Simulation summary

When LaCu3 (space group R-3m) is calculated with PBEsol, the lowest optical phonon frequency at Γ (imaginary shown as negative) is 77.19 cm⁻¹, the 300 K lattice-scattering resistivity in the basal plane is 20.94 uOhm cm, the phonon-induced electrical resistivity in the c direction at room temperature is 58.43 uOhm cm, the electron-phonon mass enhancement parameter λ is 0.453 and the electronic mean free path ℓ at room temperature is 4.762 nm.